DFT results

- Ru at a Ni site of the [001] Σ5 (310) symmetric tilt grain boundary in C1 (CaF2-type) NiSi$_2$, one solute atom per 0.92 nm²: DFT (r2SCAN) (remark: not checked against measurements) impurity segregation energy at the most favourable site with respect to a substitutional lattice site in bulk NiSi$_2$ (negative = exothermic) 0.04 eV